First-principles data

Li2Ta4O11 (space group R-3c); r²SCAN; E_form -2.98 eV atom⁻¹
In2Ru (space group Fddd); r²SCAN; E_form -0.03 eV atom⁻¹
Zr5TiN6 (space group C2/m); r²SCAN; E_form -1.91 eV atom⁻¹
iridium; r²SCAN; E_form 0.00 eV atom⁻¹
Ni9NbSc2 (space group P63/mmc); r²SCAN; E_form -0.36 eV atom⁻¹
Suzuki-type MgLi6Br8 (space group Fm-3m); r²SCAN; E_form -1.74 eV atom⁻¹
kesterite ZnCu2GeTe4; HSE06+D3; E_form -0.22 eV atom⁻¹
ZrGeO3 (space group R-3); HSE06+D3; E_form -2.42 eV atom⁻¹
Zr21S8 (space group I4/m); r²SCAN; E_form -1.02 eV atom⁻¹
lanthanum monogermanide (space group Pnma), spin polarisation off; r2SCAN+rVV10; E_form -0.95 eV atom⁻¹
Mn2O5P (space group C2/c); r2SCAN+U; E_form -2.30 eV atom⁻¹
Ba4OF6 (space group P42/nmc); r²SCAN; E_form -3.90 eV atom⁻¹